Computed values

compound & symmetry & system & theory & result \\
\hline
MnFePt6Ni & Fmm2 & - & optB88-vdW & density of states within about 0.4 eV of the Fermi level 0.899 states/eV per atom; spin polarisation near the Fermi level 0.99 %; largest spin moment on one atom 3.471 μB \\
tetragonal Bi$_3$Pd$_{12}$Pt & P4/mmm, tetragonal & neutral platinum antisite on the palladium site (site 2 of 5), 32-atom supercell, referenced to the pure elements & PBEsol & defect formation energy 0.30 eV \\
monoclinic RhRbCs$_3$O$_4$ & Cm, monoclinic & - & HSE06 & mean distance from Cs to its 4 nearest neighbours 2.990 Å; mean distance from Rb to its 4 nearest neighbours 2.822 Å \\
HfRuSb & F-43m & (110) surface, 17.7 Å film & HSE06 & work function 4.04 eV \\